First-principles data

Au1 Mn2 Pd5 [Pbam] / r²SCAN / m(Mn): 4.19 μB / m(Au): 0.06 μB
NiPtCu [Imm2] / r²SCAN / size of the Cu NMR quadrupolar coupling C_Q: 3.95 MHz / maximum copper nuclear quadrupole resonance (NQR) frequency: 1.98 MHz
Sb2 Se6 Tl3 U1 [C2/m] / r2SCAN+rVV10 / volume: 29 A^3/atom
InGaP2S8 [P222] / r2SCAN+rVV10 / average volume of indium atoms by Bader partitioning: 20.3 Å^3 / average volume of gallium atoms by Bader partitioning: 12.4 Å^3 / average volume of phosphorus atoms by Bader partitioning: 10.8 Å^3 / average volume of sulfur atoms by Bader partitioning: 32.8 Å^3
dhcp Pd [P6_3/mmc] / r²SCAN / imaginary part of the dielectric constant due to interband transitions at 3 eV: 11 / imaginary part of the dielectric constant due to interband transitions at 5 eV: 5.2
Bi2 Cu2 Hf1 O4 S2 [I4/mmm] / r²SCAN / C11: 229 GPa / C12: 120 GPa / C13: 72.2 GPa / C33: 165 GPa / C44: 39.9 GPa / C66: 97.2 GPa
Cs2 F8 Hg3 [C2/m] / r²SCAN / convex hull distance ΔE_hull: 51 meV/atom / E_coh: 2.77 eV atom⁻¹ / theoretical density: 5.89 g/cm³ / formation energy with SOC: -2.002 eV atom⁻¹
KLiWO4·H2O [Pbca] / r²SCAN / electric field gradient V_zz at K: -0.68 ×10²¹ V/m² / quadrupole asymmetry parameter for potassium: 0.83 / size of the K NMR quadrupolar coupling C_Q: 0.992 MHz / maximum potassium nuclear quadrupole resonance (NQR) frequency: 0.550 MHz / electric field gradient V_zz at Li: -0.056 ×10²¹ V/m² / quadrupole asymmetry parameter for lithium: 0.39
CuCmOTe [P4/nmm] / r2SCAN shifted to the HSE06 gap / computed absorption threshold measured from the band-gap energy: 0.14 eV / photon energy hν at the 10 per micron onset of direct absorption: 2.92 eV / direct optical absorption coefficient α at λ = 589 nm: 0.00 per μm / ideal solar cell efficiency for a 0.5 μm thick absorber with direct absorption only: 14.3 %
Pd1 Te1 Y2 [R3m] / r2SCAN+rVV10 / L*: 59 / redness (a*): 21 / CIELAB yellow-blue coordinate b*: -6 / chroma C*: 22
Ca6PdZn5 [Cmmm] / r²SCAN / volume: 24 A^3/atom
Ir1 Mn2 O9 Sr3 [P-3m1] / r2SCAN+U / total DOS at the Fermi energy calculated with SOC: 0.30 per eV per atom